DFT results

## Si dangling bond backed by two C and one N near the nitrided SiO2/4H-SiC(11-20) interface, 0.7 Å into the 4H-SiC from interface 1
HSE results
remark: one site in one model; this method failed its lab check
(+1/0) charge transition level above the VBM of 4H-SiC: 1.39 eV
(0/-1) charge transition level above the VBM of 4H-SiC: 2.76 eV